DFT results

Mo$_{3}$O$_{7}$F$_{2}$ (Cmcm) by r2SCAN → width of the transparency window above the lowest plasmon 1.04 eV, bandwidth of hyperbolic dispersion 0.32 eV, chroma √(a*² + b*²) 25, L* colour parameter 52, a* (CIE 1976 L*a*b*) 7, CIELAB yellow-blue coordinate b* 24
La$_{3}$Al$_{2}$O$_{7}$ (I4/mmm) by r2SCAN+rVV10 → width of the transparency window above the lowest plasmon 0.07 eV, bandwidth of hyperbolic dispersion 0.44 eV, chroma √(a*² + b*²) 10, L* colour parameter 38, a* (CIE 1976 L*a*b*) 8, CIELAB yellow-blue coordinate b* -7
LiMgIrSn (F-43m) by r2SCAN+rVV10 → width of the transparency window above the lowest plasmon 0.00 eV, bandwidth of hyperbolic dispersion 0.00 eV, chroma √(a*² + b*²) 1, L* colour parameter 72, a* (CIE 1976 L*a*b*) -1, CIELAB yellow-blue coordinate b* 1
W$_{4}$MoReO$_{16}$F$_{2}$ (C2/m) by r2SCAN → width of the transparency window above the lowest plasmon 0.86 eV, bandwidth of hyperbolic dispersion 0.32 eV, chroma √(a*² + b*²) 15, L* colour parameter 38, a* (CIE 1976 L*a*b*) 5, CIELAB yellow-blue coordinate b* -14
AgCl$_{2}$ (I4$_{1}$/amd) by r2SCAN → width of the transparency window above the lowest plasmon 2.85 eV, bandwidth of hyperbolic dispersion 1.23 eV, chroma √(a*² + b*²) 41, L* colour parameter 81, a* (CIE 1976 L*a*b*) -13, CIELAB yellow-blue coordinate b* 39
K3C4S (R-3m) by r2SCAN+rVV10 → width of the transparency window above the lowest plasmon 1.45 eV, bandwidth of hyperbolic dispersion 0.88 eV, chroma √(a*² + b*²) 19, L* colour parameter 28, a* (CIE 1976 L*a*b*) 10, CIELAB yellow-blue coordinate b* -15
Mg$_{4}$Cu$_{4}$InSn$_{3}$ (P-43m) by r2SCAN → width of the transparency window above the lowest plasmon 0.00 eV, bandwidth of hyperbolic dispersion 0.00 eV, chroma √(a*² + b*²) 54, L* colour parameter 63, a* (CIE 1976 L*a*b*) 50, CIELAB yellow-blue coordinate b* -20
Ca$_{3}$Sc$_{4}$O$_{8}$ (R-3m) by r2SCAN → width of the transparency window above the lowest plasmon 3.56 eV, chroma √(a*² + b*²) 51, L* colour parameter 36, a* (CIE 1976 L*a*b*) 41, CIELAB yellow-blue coordinate b* 30, minimum ħω_p over polarizations 3.50 eV
MgTa$_{3}$O$_{8}$ (Immm) by r2SCAN → width of the transparency window above the lowest plasmon 0.00 eV, bandwidth of hyperbolic dispersion 0.34 eV, chroma √(a*² + b*²) 8, L* colour parameter 37, a* (CIE 1976 L*a*b*) 1, CIELAB yellow-blue coordinate b* -8
ordered Sc$_{0.5}$Al$_{9.5}$N$_{9}$ (P3m1) by r2SCAN → width of the transparency window above the lowest plasmon 0.00 eV, bandwidth of hyperbolic dispersion 0.52 eV, chroma √(a*² + b*²) 8, L* colour parameter 46, a* (CIE 1976 L*a*b*) -1, CIELAB yellow-blue coordinate b* 8
SrCuAsF (P4/nmm) by r2SCAN+rVV10 → width of the transparency window above the lowest plasmon 0.51 eV, bandwidth of hyperbolic dispersion 1.37 eV, chroma √(a*² + b*²) 15, L* colour parameter 49, a* (CIE 1976 L*a*b*) -13, CIELAB yellow-blue coordinate b* -7
SrNd$_{3}$Te$_{4}$ (R-3m) by r2SCAN → width of the transparency window above the lowest plasmon 0.00 eV, bandwidth of hyperbolic dispersion 0.24 eV, chroma √(a*² + b*²) 27, L* colour parameter 36, a* (CIE 1976 L*a*b*) 21, CIELAB yellow-blue coordinate b* -17
MgZr$_{3}$CN$_{3}$ (Pm-3m) by r2SCAN → width of the transparency window above the lowest plasmon 0.00 eV, bandwidth of hyperbolic dispersion 0.00 eV, chroma √(a*² + b*²) 11, L* colour parameter 50, a* (CIE 1976 L*a*b*) 1, CIELAB yellow-blue coordinate b* -11
KCu$_{2}$Se$_{2}$ (I4/mmm) by r2SCAN+rVV10 → width of the transparency window above the lowest plasmon 0.44 eV, bandwidth of hyperbolic dispersion 0.40 eV, chroma √(a*² + b*²) 18, a* (CIE 1976 L*a*b*) -15, CIELAB yellow-blue coordinate b* 11, minimum ħω_p over polarizations 1.25 eV
LiBaO (P4/nmm) by r2SCAN → width of the transparency window above the lowest plasmon 0.49 eV, bandwidth of hyperbolic dispersion 0.23 eV, chroma √(a*² + b*²) 23, L* colour parameter 40, a* (CIE 1976 L*a*b*) 5, CIELAB yellow-blue coordinate b* -22
Li$_{19}$Cu$_{2}$Zn$_{3}$Si$_{8}$ (P-4) by r2SCAN → width of the transparency window above the lowest plasmon 0.50 eV, bandwidth of hyperbolic dispersion 0.00 eV, chroma √(a*² + b*²) 32, L* colour parameter 51, a* (CIE 1976 L*a*b*) -8, CIELAB yellow-blue coordinate b* -31
BaC$_{6}$F (P6$_{3}$/mmc) by r2SCAN → width of the transparency window above the lowest plasmon 0.86 eV, bandwidth of hyperbolic dispersion 1.81 eV, chroma √(a*² + b*²) 33, L* colour parameter 75, a* (CIE 1976 L*a*b*) -11, CIELAB yellow-blue coordinate b* 31
NaMgPdAgBiSb (R3m) by r2SCAN+rVV10 → width of the transparency window above the lowest plasmon 0.00 eV, bandwidth of hyperbolic dispersion 0.00 eV, chroma √(a*² + b*²) 43, L* colour parameter 54, a* (CIE 1976 L*a*b*) 42, CIELAB yellow-blue coordinate b* -4
Ca11Bi2O11 (Pmna) by r2SCAN → width of the transparency window above the lowest plasmon 0.00 eV, bandwidth of hyperbolic dispersion 0.56 eV, chroma √(a*² + b*²) 26, L* colour parameter 66, a* (CIE 1976 L*a*b*) 3, CIELAB yellow-blue coordinate b* 26
K$_{3}$W$_{2}$O$_{7}$ (I4/mmm) by r2SCAN+rVV10 → width of the transparency window above the lowest plasmon 1.99 eV, bandwidth of hyperbolic dispersion 0.82 eV, chroma √(a*² + b*²) 14, L* colour parameter 33, a* (CIE 1976 L*a*b*) -2, CIELAB yellow-blue coordinate b* -14
Ca$_{2}$LaNdO$_{4}$ (Imma) by r2SCAN → width of the transparency window above the lowest plasmon 0.00 eV, bandwidth of hyperbolic dispersion 0.00 eV, chroma √(a*² + b*²) 42, L* colour parameter 67, a* (CIE 1976 L*a*b*) -6, CIELAB yellow-blue coordinate b* 42
Pd$_{2}$PtAl$_{6}$ (Immm) by r2SCAN → width of the transparency window above the lowest plasmon 0.00 eV, bandwidth of hyperbolic dispersion 0.00 eV, chroma √(a*² + b*²) 24, L* colour parameter 94, a* (CIE 1976 L*a*b*) -7, CIELAB yellow-blue coordinate b* 23
ordered Ta$_{0.75}$Nb$_{0.25}$S$_{2}$ (Imm2) by r2SCAN → width of the transparency window above the lowest plasmon 0.00 eV, bandwidth of hyperbolic dispersion 0.32 eV, chroma √(a*² + b*²) 10, L* colour parameter 56, a* (CIE 1976 L*a*b*) 2, CIELAB yellow-blue coordinate b* -9
BaLaO$_{2}$ (I4$_{1}$/amd) by r2SCAN → width of the transparency window above the lowest plasmon 0.00 eV, bandwidth of hyperbolic dispersion 0.00 eV, chroma √(a*² + b*²) 38, L* colour parameter 51, a* (CIE 1976 L*a*b*) 31, CIELAB yellow-blue coordinate b* 22